DFT results

DFT (PBEsol) run on Zr2TiAl3 (space group P63/mmc, #194), neutral Zr-on-Al antisite defect (Zr_Al), supercell size: 36 atoms, reference: pure elements finished: formation energy = 1.24 eV
rev-vdW-DF2 run on Mo4S5Se3 (space group P3m1, #156), neutral Mo-site vacancy (V_Mo) (site 4 of 4), supercell size: 36 atoms, reference: pure elements finished: formation energy = 5.49 eV
rVV10 run on Bi2Sb4S2Te7 (space group P3m1), neutral Bi vacancy (next to 6 Te), 45-atom cell, from the pure elements finished: formation energy = 2.23 eV
DFT-LDA run on Mg14NiSn (space group P-6m2), neutral Ni-on-Mg antisite (next to 10 Mg, 1 Ni and 1 Sn), 32-atom cell, from the pure elements (remark: doubtful: it includes the strain energy of another functional's geometry) finished: formation energy = 0.84 eV
r2SCAN meta-GGA run on In3Ga4P4As3 (space group R3m, #160), neutral In-site vacancy (V_In) (next to 3 As and 1 P), supercell size: 42 atoms, reference: pure elements finished: formation energy = 3.13 eV
HSE06 hybrid DFT run on Sn2Si6C7Ge (space group R3m), neutral Sn vacancy (site 1 of 2), 48-atom cell, from the pure elements (remark: doubtful: it includes the strain energy of another functional's geometry) finished: formation energy = 5.00 eV
DFT (PBEsol) run on Co2NiCu5 (space group Pmm2, #25), neutral Ni-site vacancy (V_Ni), supercell size: 32 atoms, reference: pure elements finished: formation energy = 1.31 eV
DFT (PBEsol) run on RbTi5Se8 (space group C2/m, #12), neutral native Ti interstitial (Ti_i), supercell size: 28 atoms, reference: pure elements (remark: doubtful: it relaxed to a cell whose proportions differ from the given one's by over 8%) finished: formation energy = -0.51 eV